When BAs (dopant: Be, doping density: 10^18.78/cm³, growth: 900 °C at anion share 0.4) is calculated with r2SCAN (remark: in holes, at the solubility limit), the log10 of the doping limit in cm⁻³ is 19.52.